DFT results

Nb$_6$WGa (Pm-3, #200) by r2SCAN → EFG V$_{zz}$ (Nb) 13.4 ×10²¹ V/m², EFG asymmetry (Nb) 0.88, magnitude of the Nb quadrupole coupling constant 104 MHz, Nb NQR frequency ν$_{NQR}$ (highest line) 16.2 MHz, EFG V$_{zz}$ (W) 0.00 ×10²¹ V/m², EFG V$_{zz}$ (Ga) 0.00 ×10²¹ V/m²